| Crystal | Space group | Case | Theory | Remark | Net magnetic moment [μB per atom] |
|---|---|---|---|---|---|
| FeMg6Ge2 | P-62m, #189 | - | DFT-PBEsol | - | 0.2 |
| Sc5Co4In | P4/mmm, #123 | - | DFT-PBEsol | doubtful | 0.1 |
| cupric molybdate | C2/c, #15 | - | rVV10 | - | 0.2 |
| CrGeO4 | P-421m, #113 | in the unit cell of MoGeO4 | hybrid DFT (HSE06) | - | 0.3 |
| TaV2WTe8 | Imm2 | on the lattice of TaNb2WTe8 | r²SCAN+rVV10 | - | 0.2 |
| LaCoAs2 | P4/nmm, #129 | - | WC | - | 0.1 |
| Ni7Cu2 | C2/m, #12 | - | BEEF-vdW | - | 0.4 |
| FeCo6Ga3 | P21/m, #11 | +1.5% [100] uniaxial strain | DFT (r2SCAN) | - | 1.1 |
| MnAl2TiO6 | R3, #146 | (0001) plane strained biaxially by +0.5% | r²SCAN+rVV10 | not the ground state | 0.5 |
| Li2MnCl4 | I-42m, #121 | up-up-down spin configuration | MS0 | - | 0.2 |
| Mn2CoN | P-6m2, #187 | - | r²SCAN+rVV10 | doubtful: the run may have ended in a false, metastable or unconverged electronic or spin state | 0.9 |
| LiTmS2 | R-3m, #166 | - | DFT-PBEsol | - | 0.5 |